DFT results

Compound & Space group & System & Method & Remark & Ionization energy [eV] \\
\hline
hafnium vanadium oxide (HfVO4) & #14 & (001)-oriented surface, thickness t = 14.6 Å & DFT-HSE06 & - & 5.24 \\
ordered HfS1.5Te0.5 & #12 & freestanding sheet, 1-layer-thick film & DFT-r2SCAN & doubtful & 5.22 \\
alpha-cristobalite BeF2 & - & (001)-oriented surface, thickness t = 6.6 Å & DFT (LDA) & - & 9.66 \\
Y2OS2 & #14 & (001)-oriented surface, thickness t = 6.7 Å & DFT-r2SCAN & - & 6.22 \\
lutetium bismuth oxide (LuBiO4) & #14 & (100)-oriented surface, thickness t = 7.6 Å & DFT-r2SCAN & - & 5.89 \\
Th2N2S & #164 & (11-20)-oriented surface, thickness t = 8.0 Å & HISS+SOC & - & 4.52 \\
Sr2ZrO4 & Pbam & (010) surface, 15.3 Å film & DFT-PBEsol & - & 4.41 \\
Rb2MoO2S2 & #15 & (001)-oriented surface, thickness t = 8.4 Å & DFT-HSE06 & - & 6.35 \\
MgGeF4 & #1 & freestanding sheet, 1-layer-thick film & rVV10 & - & 7.17 \\
SrSnS3 & R-3 & (11-20) surface, 6.8 Å film & r2SCAN+rVV10 & - & 6.09 \\
barium magnesium arsenide (BaMg2As2) & #139 & (100)-oriented surface, thickness t = 4.3 Å & DFT-HSE06 & - & 4.07 \\
Ba3SiI2 & #70 & (010)-oriented surface, thickness t = 10.4 Å & DFT-HSE06 & - & 2.79 \\
sodium gold selenide (NaAuSe2) & #14 & (100)-oriented surface, thickness t = 13.6 Å & DFT-r2SCAN & - & 5.49 \\
ordered HgSe0.2Te0.8 & #8 & (010)-oriented surface, thickness t = 9.1 Å & vdW-DF3-opt2 & doubtful: the cells may differ in a second way, such as a distortion that only some of them made, so their differences needn't come from the stated change & 5.15 \\
Zn2ZrF8 & C2/m & (001) surface, 12.8 Å film & SCAN+rVV10 & - & 8.71 \\
calcium tin telluride (CaSn2Te3) & #164 & (10-10)-oriented surface, thickness t = 3.9 Å & DFT-PBEsol & - & 4.71 \\
zirconium titanium tin selenide (ZrTi2SnSe8) & - & Vac_{Se}^0 (next to 1 Sn and 2 Ti) in a sheet, simulation box of 24 atoms & DFT (LDA) & doubtful & 5.97 \\
cadmium tin oxide (CdSnO2) & #11 & (110)-oriented surface, thickness t = 8.3 Å & DFT-HSE06 & - & 5.16 \\
rutile MgF2 & - & (110)-oriented surface, thickness t = 16.4 Å & mTASK & - & 9.20 \\
In2SeS & Pmn21 & (110) surface, 7.6 Å film & r2SCAN+D4 & - & 5.78 \\
Sc2CF2 & #164 & freestanding sheet, 4-layer stack & HSE06+D3 & - & 5.38 \\
calcium chloride (CaCl2) & - & (101)-oriented film, thickness ≈ 14 Å & TM & - & 7.28 \\
rubidium sodium manganese hydride (Rb2NaMnH6) & #164 & (11-20)-oriented surface, thickness t = 5.9 Å & rev-vdW-DF2 & - & 2.18 \\
MgZn2S2Te & #44 & (100)-oriented surface, thickness t = 4.0 Å & r2SCAN+D4 & - & 5.56 \\
cesium sodium telluride (CsNaTe) & #129 & (100)-oriented surface, thickness t = 10.5 Å & DFT-HSE06 & - & 4.03 \\
CoC4N2H4Cl2 & - & C_{Cl}^0 in a sheet, simulation box of 26 atoms & TASK & doubtful & 4.43 \\
In4AlP4Sb & #119 & (100)-oriented surface, thickness t = 4.2 Å & HSEsol+SOC & doubtful: this k-mesh is coarse for a metal & 4.97 \\
potassium mercury telluride (K2HgTe2) & #12 & (010)-oriented surface, thickness t = 14.1 Å & SG4 & - & 4.58 \\
CdZn4Se2Te3 & #8 & (010)-oriented surface, thickness t = 8.5 Å & HISS & - & 6.25 \\
cadmium mercury zinc selenide (CdHg2Zn2Se5) & #44 & (100)-oriented surface, thickness t = 8.3 Å & DFT-r2SCAN & - & 5.60 \\
scandium palladium phosphide (ScPdP) & #62 & (010)-oriented surface, thickness t = 7.6 Å & BLYP & - & 3.90 \\
In3Ga3S2Te4 & #8 & freestanding sheet, 2-layer stack & rVV10 & - & 5.37 \\